Simulation summary

bare (111)-oriented rhodium surface, surface Rh atom (bonded to H and 9 Rh, and to C of the adsorbate; 0.1 Å above the adsorbate-free surface's top heavy atom) beside the adsorbed product of the step AlMe3 → AlMe2* + Me*, 1.01 nm⁻² coverage
functional: RPBE ΔSCF on r2SCAN+rVV10 geometries
remark: its lab check passed, but had no case like this; the product may have lower forms
E_B(Rh 3d5/2) (E_F = 0, calibrated to one experimental line): 307.04 eV
Rh 3d5/2 binding energy shift relative to the substrate peak: -0.18 eV